Computed values

| Compound | Case | Method | Remark | Result |
|---|---|---|---|---|
| IrO–cyclooctadiene bond scission, IrO(cod)* → IrO* + cod*, on the (100) surface of iridium | cod: 1,5-cyclooctadiene | rev-vdW-DF2 | this method missed its lab check; further bonds break past the saddle | intrinsic activation energy of the surface step, from the adsorbed reactant 2.47 eV |
| the reaction CH3NH2* → CH2NH2* + H* on Si-terminated Mo5Si3(110) | - | rev-vdW-DF2 | this method missed its lab check | intrinsic activation energy of the surface step, from the adsorbed reactant 0.91 eV; E_TS relative to the gas-phase reactant -0.18 eV |
| reaction Al(iPr-amd)* → Al* + iPr-amd* on Al-terminated Ni2Al3(10-11) | iPr-amd: N,N'-diisopropylacetamidinate | RPBE//rev-vdW-DF2 | DFT didn't follow the whole path | intrinsic activation energy of the surface step, from the adsorbed reactant 0.60 eV |
| the reaction SiFI2* → SiI2* + F* on Si/Ti-terminated Ti5Si3(0001) | - | rev-vdW-DF2 | this method missed its lab check; the program warned about an electronic state; the saddle has no imaginary mode on a rigid slab; the barrier may be too low, as DFT didn't follow the whole path | intrinsic activation energy of the surface step, from the adsorbed reactant 0.67 eV |
| SiH2Cl2* → SiHCl2* + H* step on Si-terminated CoSi2(111) at a PF3 precoverage of 1.8 nm⁻² | 1.12 nm² of surface per periodic cell | optB88-vdW//rev-vdW-DF2 | the same calculation in rev-vdW-DF2 missed its lab check on clean surfaces' barriers | intrinsic activation energy of the surface step, from the adsorbed reactant 0.67 eV; activation barrier for the back reaction starting from separately adsorbed products 1.34 eV; E_TS relative to the gas-phase reactant 0.13 eV |
| the reaction Ru(cyclo[CH2CHCHCHCHCH])* → Ru* + cyclo[CH2CHCHCHCHCH]* on Ru(10-15) precovered with 11.8 O per nm² | 1.35 nm² cell | rev-vdW-DF2 | this method missed its lab check on clean surfaces' barriers; the layer rearranges into a higher form than its reference, and a lower one may exist; the barrier may be too high, as the path starts above the reactants' lowest state; the search may have missed a lower arrangement of the layer; a lower path may have been missed; only an estimate, as no saddle converged | intrinsic activation energy of the surface step, from the adsorbed reactant 1.62 eV |
| the reaction CH3CH2CHC* → CH3CHCHC* + H* on Al/Cu-terminated θ-CuAl2(101) | - | r2SCAN+rVV10//rev-vdW-DF2 | the same calculation in rev-vdW-DF2 missed its lab check | intrinsic activation energy of the surface step, from the adsorbed reactant 1.24 eV |
| Cl transfer from adsorbed CH3Cl to the Mo/Si-terminated tetragonal MoSi2(110) surface to give CH3* and Cl* | - | RPBE//rev-vdW-DF2 | - | intrinsic activation energy of the surface step, from the adsorbed reactant 0.69 eV; E_TS relative to the gas-phase reactant 0.58 eV |